- InAu7O4 (C2/m), biaxially strained by +1% in the (100) plane: PBE average electron effective mass 0.72 m₀
- Ba5In4S7Te4 (Imm2), (001) biaxial strain, ε∥ = +2%, ε⊥ = 0: PBEsol energy relative to the unstrained structure 6.087 meV per atom, average in-plane stress (tensile positive) 1.584 GPa
- TaRu (P4/mmm): PBE DOS within ~0.2 eV of EF 1.012 states/eV per atom, mean Fermi speed 4.783 10⁵ m/s
- CoFe (R-3m): MACE-MPA-0 (machine-learned potential) energy per atom referenced to the Cmmm structure 63.22 meV per atom